| Formula | Case | Functional | Remark | Result |
|---|---|---|---|---|
| amorphous SiO2 | reaction Si-O + H2O → Si-OH + H-O of one molecule with one Si-O bond, lowest found in a search over such bonds | rev-vdW-DF2 on r2SCAN+rVV10 geometries | the same calculation in r2SCAN+rVV10 missed its lab check on reaction energies; a learned potential made the glass | net reaction energy E$_{rxn}$ (reference: molecule in vacuum and empty glass matrix, negative values favorable) -0.68 eV |
| amorphous Ta2O5 with 4.7 OH per nm² | reaction Ru(chd)(CO)3 → Ru(chd)(CO)2* + CO (Ru(chd)(CO)3 = tricarbonyl(1,3-cyclohexadiene)ruthenium), 1.27 nm² cell | optB88-vdW//r2SCAN+rVV10 | not checked against measurements; one patch of a glass that a learned potential made; the slab has a lower form | reaction energy to the adsorbed products, relative to the separated reactants 0.05 eV; E(separated products) − E(separated reactants) 0.26 eV; E$_{des}$ of the gaseous product 0.22 eV |
| dissociation of Al(CH$_3$CH(CH$_2$)CH$_3$)3I* into Al(CH$_3$CH(CH$_2$)CH$_3$)3* and I* on Al-terminated θ-CuAl$_2$(001) | - | rev-vdW-DF2 | this method puts whole depositions too far uphill | surface reaction energy ΔE, each adsorbate in its own cell -0.05 eV |
| surface reaction SiCl$_3$OCH(CH$_2$N(CH$_3$)$_2$)(CH$_3$)(ads) → dmap(ads) + SiCl$_3$(ads) on δ-Ni$_2$Si(100) (Ni termination, b < a < c) | dmap: 1-dimethylamino-2-propoxide | rev-vdW-DF2 | not checked against measurements | surface reaction energy ΔE, each adsorbate in its own cell -0.79 eV |
| HfO$_2$(001) (monoclinic phase, bare surface) | etch step *HfF2 + HF(g) → *HfF2-F + H (on 1 O) (HF splitting its H-F bond; once the site has reacted with 2 HF), surface unit cell of 1.06 nm² | RPBE//r2SCAN+rVV10 | not checked against measurements; the product is barely a minimum; the surface is metastable, as it has a lower form | reaction energy relative to the separated reactants 0.06 eV |
| reaction Ti(CH3CH(CH3)O)3(NH3)* → Ti(CH3CH(CH3)O)3* + NH3* on N/Ti-terminated TiN(100) | - | RPBE//rev-vdW-DF2 | this method puts whole depositions too far uphill | surface reaction energy ΔE, each adsorbate in its own cell -0.58 eV |
| Ru (0001), bare | reaction SiMe3(NMe2) → C5H14NSi* + H* (by C-H scission; SiMe3(NMe2) = (dimethylamino)trimethylsilane), 1.01 nm² surface unit cell | RPBE//r2SCAN+rVV10 | not checked against measurements | reaction energy to the adsorbed products relative to the separated reactants (annealed surface) 0.30 eV |
| Co(0001) slab carrying a complete H adlayer in the fcc hollows | reaction aniline → C6H6N* + H* (by C-H scission), 0.84 nm² surface unit cell | r2SCAN+rVV10 | not checked against measurements | reaction energy to the adsorbed products, relative to the separated reactants 1.45 eV |
| SiHN(CH$_3$)$_2$* → SiN(CH$_3$)$_2$* + H* on C49 TiSi$_2$(021) (Si-terminated, a < c < b setting) | - | RPBE//rev-vdW-DF2 | not checked against measurements | surface reaction energy ΔE, each adsorbate in its own cell -0.50 eV |
| hydroxylated m-ZrO$_2$(-111), bridging OH coverage 4.5 nm⁻² | reaction MoCl5 → MoCl4* + Cl* at a full inhibitor layer of acetylacetone (enol) (bound by Hacac + OH* → C5H7O2* + H2O; 3.0 per nm²), less one molecule per cell,, 1.33 nm² surface unit cell | r2SCAN+rVV10 | not checked against measurements; the reference layer relaxed to a lower form | reaction energy to the adsorbed products, relative to the separated reactants -1.96 eV |
| bond scission of adsorbed SiHI$_2$ that gives SiI$_2$* and H* on molybdenum (111) | - | RPBE//rev-vdW-DF2 | not checked against measurements | surface reaction energy ΔE, each adsorbate in its own cell -0.39 eV |
| Cu(100) at a terrace loading of 1.0 I/nm² | etch step *CuI + *I → CuI2(g) (the Cu is an adatom, and takes I from the terrace), surface unit cell of 1.01 nm² | rev-vdW-DF2//r2SCAN+rVV10 | not checked against measurements | reaction energy to the adsorbed products, before desorption 0.07 eV |
| clean (10-10) face of AlN | reaction Si (adatom) + Al (top layer) → Si (top layer) + Al (adatom) (an adatom's exchange into the top layer), surface cell area 1.23 nm² | r2SCAN+rVV10 | not checked against measurements | reaction energy, E(products) − E(reactants) 0.05 eV |
| carbon-bridged OSG (SiCOH) with bridging CH$_2$:O = 1:3 (model Si$_{32}$C$_{16}$O$_{48}$H$_{32}$) | reaction Si-O + HCl → Si-Cl + H-O of one molecule with one Si-O bond, one site picked for a low-lying TS, d(Si–O) = 1.63 Å, ∠Si–O–Si = 130°, attacked Si bound to 3 O + 1 C, leaving O to 2 Si | r2SCAN+rVV10 | this method missed its lab check on reaction energies; the glass is a bond-switching model; the attacked bond doesn't fully break | net reaction energy E$_{rxn}$ (reference: molecule in vacuum and empty glass matrix, negative values favorable) 0.53 eV |
| elementary step Al(CH$_3$O)I* + * → Al(CH$_3$O)* + I* on Al$_3$Ta(110) with Al termination | - | rev-vdW-DF2 | this method puts whole depositions too far uphill | surface reaction energy ΔE, each adsorbate in its own cell 0.62 eV |
| SiH$_2$F$_2$* dissociation to SiH$_2$F* + F* over the hexagonal MoSi$_2$(10-11) surface with Si termination | - | RPBE//rev-vdW-DF2 | not checked against measurements; the surface itself rearranges; a pose with a barely broken bond is lower | surface reaction energy ΔE, each adsorbate in its own cell 0.09 eV |